{"compound": "melt-quenched amorphous InGaZnO4 (quench rate 270 K/ps)", "system": "O atom (bonded to 1 In and 3 Zn; 3.60 Å from the defect) at an O vacancy holding one H (charge -1; as H on metal; the missing O was bonded to 1 In and 2 Ga; nearest metals Ga at 1.7 Å, Ga at 1.8 Å, In at 2.5 Å, Ga at 3.4 Å and Zn at 3.4 Å)", "method": "DFT (r2SCAN)", "remark": "not checked against measurements; a learned potential made the glass; metals trap two of the electrons, and in HSE06 such forms are almost never as stable as charge +1; includes a lasting rearrangement of the glass; without the cell's charged background, about 0.2 eV higher per unit of positive charge; with the core hole its sign may differ", "initial-state O 1s binding energy relative to the average for oxygen in the defect-free film [eV]": -0.22, "ΔEB(O 1s, initial state) with respect to the same site in the defect-free cell [eV]": -0.03}